{"compound": "ordered SrHf0.5Ti0.5Se3", "space_group": "P4mm", "method": "LDA", "density of states within about 0.2 eV of the Fermi level [states/eV per atom]": 0.192}
{"compound": "Al4BN4P", "space_group": "R3m", "system": "under 1 GPa", "method": "LDA", "density of states within about 0.2 eV of the Fermi level [states/eV per atom]": 0.115}
{"compound": "ZrTaV6", "space_group": "Amm2", "system": "same cell size and shape as ZrTaNb6", "method": "PBEsol", "remark": "doubtful: a control may not isolate what it is meant to, or may not be quite as described", "density of states within about 0.2 eV of the Fermi level [states/eV per atom]": 1.545}
{"compound": "Ta4Pt5Pd", "space_group": "P4/mmm", "method": "r2SCAN+rVV10", "density of states within about 0.2 eV of the Fermi level [states/eV per atom]": 0.577}
{"compound": "TiNb6Ge", "space_group": "Amm2", "method": "r2SCAN", "density of states within about 0.2 eV of the Fermi level [states/eV per atom]": 1.027}
{"compound": "Ru3Co2", "space_group": "I4/mmm", "system": "ε_[001] = -1.2%, uniaxial", "method": "r2SCAN", "remark": "doubtful: it relaxed to a cell whose proportions differ from the given one's by over 8%", "density of states within about 0.2 eV of the Fermi level [states/eV per atom]": 0.941, "spin polarisation near the Fermi level [%]": -19.82, "largest spin moment on one atom [μB]": 2.064, "orbital moment of the most magnetic element [μB]": 0.072, "energy relative to the unstrained cell [meV/atom]": 0.889, "uniaxial stress, positive in tension [GPa]": -2.100}
{"compound": "Co2Pd6Ni", "space_group": "Fmmm", "system": "ε_biax = +0.75% in the (001) plane", "method": "r2SCAN", "density of states within about 0.2 eV of the Fermi level [states/eV per atom]": 0.785, "spin polarisation near the Fermi level [%]": -58.25, "largest spin moment on one atom [μB]": 2.243, "energy relative to the unstrained cell [meV/atom]": 0.836, "mean in-plane stress, positive in tension [GPa]": 1.315}
{"compound": "TiPt2SSe5", "space_group": "P3m1", "method": "GFN1-xTB (tight binding)", "remark": "doubtful: it relaxed to a cell whose proportions differ from the given one's by over 8%", "density of states within about 0.2 eV of the Fermi level [states/eV per atom]": 1.173}
{"compound": "cubic Mn3Ga", "space_group": "Fm-3m", "system": "under 3 GPa", "method": "PBEsol", "density of states within about 0.2 eV of the Fermi level [states/eV per atom]": 1.090, "mean Fermi velocity [10⁵ m/s]": 1.519, "largest spin moment on one atom [μB]": 2.413, "experimental value": "Mn3Ga (D0_22, I4/mmm) at ambient pressure: ordered moment = 3.29 μB (for Mn, 2b site, total magnitude, tilted 21 deg from c-axis, neutron diffraction)"}
{"compound": "Y3Zn2Ga", "space_group": "P-3m1", "system": "+2.4% (0001) biaxial strain, out-of-plane dimension fixed", "method": "r2SCAN+SOC", "density of states within about 0.2 eV of the Fermi level [states/eV per atom]": 0.734, "energy relative to the unstrained cell [meV/atom]": 13.32, "mean in-plane stress, positive in tension [GPa]": 3.708}
{"compound": "Ti3Sn", "space_group": "Pm-3m", "system": "ε_biax = +1.2% in the (110) plane", "method": "r2SCAN+SOC", "density of states within about 0.2 eV of the Fermi level [states/eV per atom]": 1.237, "mean Fermi velocity [10⁵ m/s]": 1.826, "energy relative to the unstrained cell [meV/atom]": 3.994, "mean in-plane stress, positive in tension [GPa]": 2.941}
{"compound": "VNb2MoSi4", "space_group": "Pmmm", "system": "at 12 GPa", "method": "r2SCAN", "density of states within about 0.2 eV of the Fermi level [states/eV per atom]": 0.556}